Calculated properties

Compound & Case & Method & Remark & Result \\
\hline
bilayer of GaSe-type Ga2SSe (Se-Ga-Ga-S from the bottom) on H-MoTe2 sliding from AbA BccB to AbA CaaC stacking & sites labeled bottom to top, uppercase for anions and lowercase for cations, strained to the same lattice parameter & r2SCAN+rVV10 & not checked against measurements & interlayer binding energy (in AbA BccB stacking) 17.97 meV/Å²; sliding barrier (out of AbA BccB stacking) 17.56 meV per unit cell; sliding barrier per area (out of AbA BccB stacking) 1.564 meV/Å²; sliding barrier (out of AbA CaaC stacking) 10.30 meV per unit cell \\
(2×2)-O_hcp/Ru(0001) at θ_O = 0.25 & O atom (in CO; bonded to C) of reacted COS (split into CO (on Ru) and S (on Ru)), coverage 0.99 × 10¹⁴ cm⁻² & PBEsol ΔSCF on r2SCAN+rVV10 geometries & its lab check passed, but had no case like this; other products may be lower & core-level O 1s binding energy (from the Fermi level, calibrated to one measured line) 531.89 eV \\